Computed values

Within r²SCAN, a Ge substitutional on Hf in hafnium tin oxide (HfSnO4) (P-42_1m) (1-in-4 replacement) is found to have a calculated max. energy gap near EF of 2.843 eV and a calculated HOMO-LUMO energy gap ΔEHL of 2.843 eV.

Within HSE06@PBE, a (11-20)-oriented surface of magnesium zinc selenide (MgZnSe2) (P3m1) (8.2 Å thick film) is found to have a valence band maximum below the vacuum level of 6.7 eV.

A La substitutional on Ba in barium titanium niobium oxide (Ba2TiNbO6) (P4/mmm) (1-in-6 replacement) was studied in GGA-PBE, where its a equals 4.074 Å, its lattice parameter c equals 8.136 Å, its doped-site bond distance d_avg, averaged over the 12 nearest neighbours equals 2.832 Å and its ΔV_atom/V_atom equals -0.636 %.

LiBiCl2Br2 (Cmmm) was studied in PBE+D3(BJ), where its calculated max. energy gap near EF equals 2.668 eV and its calculated HOMO-LUMO energy gap ΔEHL equals 2.668 eV.